Simulation summary

formula & system & theory & remark & C_Q (e²qQ/h) of ⁷¹Ga [MHz] \\
\hline
amorphous InGaZnO4 of low density (5.53 g/cm³) & Ga atom (bonded to 4 O at 1.84 to 1.85 Å), defect-free, quenched sample 3 & HSE06 on r2SCAN geometries & such values missed their lab check; a learned potential made the glass & 12.5 \\